Calculated properties

V6GaIr [Pm-3], 1 + 1 superlattice | MACE-MPA-0 (machine-learned potential) | shear modulus (Hill average): 78.83 GPa | Young's modulus (Hill average): 205.6 GPa | highest zone-centre vibration of the computed cell: 185.3 cm⁻¹ | Poisson's ratio (Hill average): 0.304 | longitudinal speed of sound in a polycrystal: 5.678 km/s | transverse speed of sound in a polycrystal: 3.013 km/s
Ti2Pd3Pt3 [R-3m], 1 + 1 superlattice | EAM (force field) | shear modulus (Hill average): 44.35 GPa | Young's modulus (Hill average): 123.8 GPa | Poisson's ratio (Hill average): 0.396 | longitudinal speed of sound in a polycrystal: 4.386 km/s | transverse speed of sound in a polycrystal: 1.817 km/s | elastic Debye temperature: 245.7 K